otherwise H-covered 4H-SiC(11-20), reaction CH3* + H* → CH4(g) (recombinative desorption) at two bonded surface atoms (Si-CH3 and C-H), 1.07 nm² cell by RPBE//r²SCAN+rVV10 (remark: not checked against measurements) => E_rxn to fully separated products 1.99 eV, reaction energy to the adsorbed products, before desorption 2.12 eV, energy of desorption of the gaseous product -0.12 eV
amorphous indium gallium zinc oxide with an atomic ratio of In:Ga:Zn = 5:1:6, In atom (neighbours O at 2.05, 2.12, 2.17, 2.17 and 2.20 Å; nearest metal Zn at 2.96 Å; 2.46 Å from the defect) at an O vacancy (charge +2; the missing O was bonded to 3 In; nearest metals In at 2.3 Å, In at 2.5 Å, In at 3.0 Å, In at 3.2 Å and In at 3.3 Å) by r²SCAN ΔSCF (remark: not checked against measurements; a learned potential made the glass; includes a lasting rearrangement of the glass; without the cell's charged background, about 0.2 eV higher per unit of positive charge) => In 3d core-level binding energy shift relative to the In average in the defect-free film 0.31 eV
hydroxylated anatase TiO2(001), with 4.7 terminal OH per nm², after adsorbing 6.2 HCl per nm², reaction HCl(g) → HCl(surface, split or whole), 1.28 nm² cell by HSE06//r²SCAN+rVV10 (remark: not checked against measurements) => ΔEr averaged over coverage from 0 to this value -0.58 eV, mean energy change of the reaction on going from 4.7 nm⁻² to this coverage -0.16 eV
polar o-phase (Pca21) Hf0.5Zr0.5O2 (010) film with 7 layers of metal ions and vacuum on both sides, P ∥ c, alternating Hf/Zr planes, unpassivated by r²SCAN on r²SCAN+rVV10 geometries (remark: not checked against measurements) => specific surface energy (mean of both faces) 2.04 J/m², relative energy with the bulk monoclinic (P21/c) phase set to zero 537.2 meV per cation, energy of the parent bulk crystal relative to the bulk monoclinic (P21/c) phase 54.6 meV per cation, magnitude of the vacuum-level step across the film 0.08 eV